{"formula": "In2GeSiO7", "sg": "Cm", "xc": "r²SCAN+D3(BJ)-ATM", "theoretical E_g [eV]": 3.19}
{"formula": "wurtzite SiC", "case": "+3% equibiaxial strain in (0001)", "xc": "PET-OMAD-S (machine-learned potential)", "E_strained − E_unstrained [meV atom⁻¹]": 32.77, "mean in-plane stress (negative in compression) [GPa]": 15.83}